First-principles data

According to r2SCAN+rVV10, a top Zn atom (originally bonded to 4 Cl) carrying 1 OH (the surface has 1 Cl fewer) on (100) facet of δ-ZnCl₂ (simulation cell with a 1.82 nm² cross-section parallel to the surface) has a Bader charge of the Zn atom of 1.25 e, a total net charge on the ligands (Bader) of -0.65 e, a Zn atom outward displacement of -0.21 Å, a shortest Zn–surface bond length of 2.27 Å and a number of bonds anchoring the zinc atom to the surface that remain of 3.